{"compound": "orthorhombic MoTaS4", "space_group": "Cmm2", "method": "r2SCAN+rVV10", "calculated band gap [eV]": 0.08}